Calculated properties

HSE06 predicts that a slab cut parallel to the (110) plane of BaY2Ag3 (about 8 Å thick (on the ordered crystal's own axes), with Eu for the outermost Ba) has a DOS near EF (about ±0.2 eV) of 0.669 states/eV per atom, a spin polarization P close to the Fermi level of 8.01 % and a largest on-site spin moment of 7.091 μ_B.
r²SCAN predicts that TiRhCu2(100) surface (space group I4/mmm) (7.1 Å film) has a DOS near EF (about ±0.2 eV) of 0.609 states/eV per atom.
HSE06 predicts that WIrCo2 (space group Cmcm) has a DOS near EF (about ±0.2 eV) of 0.341 states/eV per atom, a spin polarization P close to the Fermi level of -13.90 % and a largest on-site spin moment of 1.593 μ_B.
r²SCAN gives a slab cut parallel to the (001) plane of MgIn8 (about 10 Å thick) (remark: doubtful) a DOS near EF (about ±0.2 eV) of 0.361 states/eV per atom.